Calculated properties

compound  symmetry  method  result  expt.
monoclinic BaAg2ZrF8  #10  r²SCAN shifted to the HSE06 gap  589 nm refractive index along an indicatrix axis inclined at 39° to a 1.57; index of refraction for b-polarized light (589 nm) 1.60; refractive index at 44° from [001] at a wavelength of 589 nm 1.61  -
monoclinic CePaV2O8  #5  r²SCAN+U shifted to the HSE06 gap  index of refraction for b-polarized light (589 nm) 2.10; refractive index at 589 nm for light polarized nearly perpendicular to the ab plane 2.35; 589 nm refractive index along an indicatrix axis inclined at 4° to a 2.84  -
tetragonal Rb2SiBrCl5  #107  r²SCAN+rVV10 shifted to the HSE06 gap  RI at 589 nm (polarization ⊥ c) 1.76; refractive index for 589 nm light polarised parallel to the c-axis 1.79  -
monoclinic Ni3(PO4)2·8H2O  #12  r²SCAN+U+rVV10 shifted to the HSE06 gap  589 nm refractive index along an indicatrix axis inclined at 16° to a 1.63; index of refraction for b-polarized light (589 nm) 1.64; refractive index at 30° from [001] at a wavelength of 589 nm 1.66  refractive index 1.68 (arupite, at 589 nm, greatest principal value)
trigonal Sr2Zn2O2TeSe  #156  r²SCAN shifted to the HSE06 gap  RI at 589 nm (polarization ⊥ c) 2.46; refractive index for 589 nm light polarised parallel to the c-axis 2.22  -
tetragonal CaAg2F8  #124  r²SCAN shifted to the HSE06 gap  RI at 589 nm (polarization ⊥ c) 1.67; refractive index for 589 nm light polarised parallel to the c-axis 1.84  -
Fr5BrF4  C2/m  r²SCAN+rVV10 shifted to the HSE06 gap  index of refraction for b-polarized light (589 nm) 1.65; refractive index at 589 nm normal to the bc plane 1.66; refractive index for 589 nm light polarised parallel to the c-axis 1.67  -
C16H28O2S2Si4  P-1  r²SCAN+rVV10 shifted to the HSE06 gap  refractive index for 589 nm light polarised at an angle of 23° to the b-axis 1.59; 589 nm refractive index along an indicatrix axis inclined at 37° to a 1.78; refractive index at 18° from [001] at a wavelength of 589 nm 1.80  -